Computed values

WC run on ZnCdSi2As4 in C2 (remark: doubtful: it includes the strain energy of another functional's geometry) finished: energy of mixing from ZnSiAs2 and CdSiAs2 in the I-42d structure = 8.758 meV/atom